Computed values

r2SCAN ΔSCF on r2SCAN+rVV10 geometries run on Ru(0001), with a quarter layer of O in hcp hollows (2×2), surface Ru atom (bonded to 9 Ru, and to Mo of the adsorbate; 1.2 Å below the adsorbate-free surface's top heavy atom) beside reacted Mo(C6H6)2 (split into C6H6Mo (on O and Ru) and C6H6 (with no bond to the surface)), coverage 0.99 per nm² (remark: its lab check passed, but had no case like this; other products may be lower) finished: Ru 3d5/2 BE (vs. EF, one-point calibration to experiment) = 279.66 eV, Ru 3d5/2 CLS relative to the substrate component = -0.34 eV, initial-state contribution to the Ru 3d5/2 core-level shift relative to the substrate peak = -0.29 eV, relaxation contribution to the Ru 3d5/2 chemical shift with respect to the substrate peak = -0.05 eV
r2SCAN on HSE06 geometries run on monoclinic HfO2 in P21/c, F on O's site, charge 0, spin 1/2, on the O site with 3 Hf at a mean 2.08 Å, about C1 symmetry, nucleus: Hf with 7 O at 2.05 to 2.24 Å, 3.38 Å from the atom with the most spin (remark: hardly checked against measurements for such a metal; the orbital term is left out, and may be large; the isotropic part lacks core polarization) finished: isotropic hyperfine coupling constant of ¹⁷⁷Hf = 14.3 MHz, ¹⁷⁷Hf anisotropic hyperfine parameter b (A∥ = a + 2b) = -0.96 MHz
DD-RSH-CAM run on B4C in Cm, interstitial cobalt atom (Co_i) finished: shortest Co–B bond length, q = +2 = 2.02 Å, shortest Co–B bond length, q = +1 = 2.02 Å, shortest Co–B bond length, q = 0 = 1.95 Å, shortest Co–B bond length, q = -1 = 1.89 Å
r2SCAN+rVV10 run on ZrO2:Al (Pca2₁, Al on 6.25% of cation sites, 1.56% of O sites vacant for charge balance), dopants filling adjacent (010) cation planes in turn, stress-free, Zr30Al2O63 cell (remark: not checked against measurements) finished: Hill-averaged bulk modulus = 195 GPa, isotropic aggregate shear modulus, (GV + GR)/2 = 91 GPa
PBE0-D3(BJ)//ωB97X-D3(BJ) run on the gas-phase ion-pair formation e⁻ + ZrFCl → ZrCl⁺ + F⁻ + e⁻ (remark: not checked against measurements) finished: 0 K thermochemical threshold energy = 10.06 eV
transition-state theory on optB88-vdW//r2SCAN+rVV10 (no better than guessing on published processes) run on TiN(100) (bare) versus OH-terminated a-SiO2 at 4.1 per nm², initial uptake of (2,4-dimethylpentadienyl)(ethylcyclopentadienyl)ruthenium after the inhibitor pyridine (100 Pa; a layer with a one-molecule gap in each cell wherever it stays), precursor at 10 Pa (remark: r2SCAN+rVV10 missed its lab check on sticking probabilities; first steps on ideal surfaces, not a film's selectivity; one patch of a glass that a learned potential made; the limits are for a further step that takes 1 s or no time; the slab has a lower form; this approach missed its lab check on selectivity; uptake on SiO2 is rough; uptake on TiN(100) may be too low) finished: lower-bound log₁₀ uptake-rate ratio, TiN(100)/SiO2, at 150 °C = -69.3, upper limit of the common logarithm of the ratio of the uptake rate on the (100) surface of TiN to that on SiO2 at 150 °C = -65.0
HSE06 run on GaN, silicon at the nitrogen position (Si_N), net spin 1 μB at charge 0 and 0 μB at charge -1 (remark: such values missed their lab check) finished: spectral width of the emission at T = 0 K (e⁻ capture, initial q = 0) = 0.40 eV, photoluminescence linewidth at 0 K for recombination of a valence-band hole with the defect in charge state -1 = 0.37 eV
r2SCAN+rVV10 run on In(EtCp) adsorbed on hydroxylated α-Al2O3(0001), with 15.3 bridging OH per nm², coverage 0.73 per nm², intact (remark: not checked against measurements) finished: adsorption energy, defined as E(adsorbate/surface) − E(surface) − E(free adsorbate) = -0.73 eV
r2SCAN+rVV10 run on Cu2O(100) with bridging OH at an areal density of 5.6/nm², standing in for copper's native oxide, reaction Mo(C6H6)2 → Mo(C6H6)* + C6H6, 1.43 nm² cell (remark: an unconfirmed saddle; its electronic state is in doubt) finished: partial charge of the reacting O atom at the transition state from Bader analysis = -1.18 e, partial charge of the reacting Mo atom at the transition state from Bader analysis = 1.12 e
HSE06 ΔSCF on r2SCAN+rVV10 geometries run on AlN(0001), with OH on three in four of the top Al atoms and H2O on the rest, Cl atom (bonded to Hf; accepting 3 H bonds from O; one of 4 alike) of intact adsorbed HfCl4, coverage 1.00 per nm² (remark: its lab check passed, but had no case like this; the slab has an unscreened polarization field; the surface is metastable, as it has a lower form; the slab's own field lowers the top's lines by roughly 0.55 eV against the substrate's; at best metastable, as a reacted form is lower; a bond of the surface opens) finished: Cl 2p3/2 XPS binding energy referred to the vacuum level of the surface before adsorption and calibrated to a single measured peak = 202.49 eV
RPBE//rev-vdW-DF2 run on N(CH3)3* + O* -> CH3N(CH2)CH3* + OH* on W (110) (remark: not checked against measurements) finished: reaction energy at infinite separation of the adsorbed species = 0.65 eV
RPBE//rev-vdW-DF2 run on CH2C(NH)NH2 adsorbed on the Ni/Si-terminated NiSi(111) surface (remark: the same calculation in rev-vdW-DF2 missed its lab check) finished: formation energy (gas-phase references: CH4, NH3, H2) = 2.47 eV